With HSE06, we obtain for the Mg_In–Ge_In complex in bixbyite indium sesquioxide (#206) (charge +1, spin 1/2, on the In site with 6 O at a mean 2.18 Å and the In site with 6 O at a mean 2.19 Å, about C1 symmetry, nucleus: In with 6 O at 2.11 to 2.29 Å, 2.29 Å from the atom with the most spin) (remark: a lower, rearranged state exists) an indium-115 quadrupole coupling constant eQV_zz/h of 181 MHz, an asymmetry of the EFG tensor of 0.54, a spin-up minus spin-down electron count in the atom's Voronoi cell of -0.006 electrons, an integrated s spin density inside the atomic PAW sphere of -0.003 electrons, a Np↑ − Np↓ in the atom's PAW sphere of -0.005 electrons and a d contribution to the site's PAW-sphere spin magnetisation of -0.001 electrons.